Simulation summary

RuSi (space group Pm-3m), In on Si's site
functional: DFT (r2SCAN)
remark: not checked against measurements
heat of solution of indium (references: bulk In and bulk Si): 1.86 eV

hexagonal Zr (space group P63/mmc), F interstitial defect (F_i), lowest-energy site, F coordinated by 6 Zr, F from HF with H2 released
functional: PBEsol on rescaled r²SCAN geometries
remark: not checked against measurements
energy of solution ΔE_sol (ZPE not included): -0.96 eV
solution energy E_sol with r²SCAN ZPE: -1.02 eV